Computed values

the homogeneous gas reaction in which Al(CH3)2Cl and SnCl4 swap ligands to yield Al(CH3)Cl2 and Sn(CH3)Cl3 was studied in ωB97X-D3(BJ), where its Al-Cl distance (new bond in the first product) equals 2.09 Å, its Al-Cl Mayer bond order (new bond in the first product) equals 1.21, its Hirshfeld charge on the Al in the first product equals 0.56 e, its Sn-C distance (new bond in the second product) equals 2.10 Å, its Sn-C Mayer bond order (new bond in the second product) equals 1.08 and its Hirshfeld charge on the Sn in the second product equals 0.56 e.